Within HSE06, HfOsAs(101̄0) surface (P6̄2m) (slab thickness = 11.3 Å) is found to have a WF of 3.92 eV. Nb₂VC₂(001) surface (C2/m) (slab thickness = 5.5 Å) was studied in r2SCAN, where its WF equals 3.26 eV. Within PBEsol, a Ga atom occupying a Sn lattice site (Ga_Sn) in a sheet of ZrSnS₄ (site fraction 1/6) (remark: doubtful) is found to have a WF of 6.70 eV. The (010) surface of Ba3Ag4Sn2 (C2/m) (4.8 Å film) was studied in r2SCAN, where its WF equals 2.68 eV. Within r2SCAN, CaRhBi₂(100) surface (P4/nmm) (slab thickness = 6.8 Å) is found to have a WF of 3.69 eV. Within r2SCAN+rVV10, the (100) surface of LaNi9In2 (P4/mbm) (12.3 Å film) is found to have a WF of 4.54 eV. Within HSE06, Mn₂AsSb(112̄0) surface (P6̄m2) (slab thickness = 3.7 Å) is found to have a WF of 4.79 eV. Within r2SCAN, a (101̄1)-oriented film of Cr₂Pd₂C (≈7-Å-thick layer, indices in the ordered crystal's lattice basis) (remark: doubtful) is found to have a WF of 4.43 eV.